Computed values

PET-MAD-S 1.6 (machine-learned potential) gives NbW in Pm3̄m, No. 221 (under 12 GPa pressure) an enthalpy relative to the Cmmm structure of 35.00 meV/atom. LDA gives Ta₂S₅ in Pbam, No. 55 (under 3 GPa pressure) (remark: doubtful: it includes the strain energy of another functional's geometry) an enthalpy relative to the Cmmm structure of -34.33 meV/atom.